Simulation summary

ωB97M-V/SMD//B3LYP-D4 predicts that the transition state in the aqueous cleavage of the Ga-N bond of Ga(OH)2(H2O)-NHGa(OH)2(H2O) (a cluster model of GaN) by water (3 further explicit waters, in pure water, hydrolysis; at this point: Ga-N breaks) has a Wiberg bond index of the Ga–N bond to the leaving group of 0.13, an IAO atomic charge at the Ga centre of 1.35 e and an intrinsic atomic orbital (IAO) charge of the departing nitrogen of -0.99 e.

ωB97M-V/SMD//B3LYP-D4 predicts that the transition state in the aqueous cleavage of the Ga-N bond of GaCl2(H2O)-NH2 (a cluster model of GaN) by water (3 further explicit waters, in pure water, hydrolysis; at this point: Ga-N breaks) has a Wiberg bond index of the Ga–N bond to the leaving group of 0.11, an IAO atomic charge at the Ga centre of 1.04 e and an intrinsic atomic orbital (IAO) charge of the departing nitrogen of -0.83 e.